[HSE06+rVV10 on r2SCAN+rVV10 geometries] isolated Nb atom on defective free-standing ML 1H-MoS2 (one V_S, upper S sublayer), relaxed adsorption geometry, approach from above, periodic sheet of 80 atoms: E_HOMO vs. vacuum level on the side with the atom = -5.45 eV, energy of the lowest unoccupied state referenced to the atom-side vacuum level = -3.99 eV
[r2SCAN+rVV10] Pd adatom on a free-standing 1T-SnS2 monolayer with a nearest-neighbour S divacancy across the layer, one vacancy in the top and one in the bottom face, adsorption site, 46-atom periodic sheet: E_HOMO vs. vacuum level on the side with the atom = -6.19 eV, energy of the lowest unoccupied state referenced to the atom-side vacuum level = -4.97 eV
[r2SCAN+rVV10] one Pb adatom on freestanding monolayer h-BN with a ring vacancy of six atoms whose 6 edge atoms each bear one H, adsorption site, 72-atom periodic sheet: E_HOMO vs. vacuum level on the side with the atom = -3.87 eV, energy of the lowest unoccupied state referenced to the atom-side vacuum level = -2.30 eV
[HSE06+rVV10 on r2SCAN+rVV10 geometries] isolated W atom on defective free-standing ML 1H-MoTe2 (one V_Te, upper Te sublayer), relaxed adsorption geometry, approach from above, periodic sheet of 62 atoms: E_HOMO vs. vacuum level on the side with the atom = -5.05 eV, energy of the lowest unoccupied state referenced to the atom-side vacuum level = -4.10 eV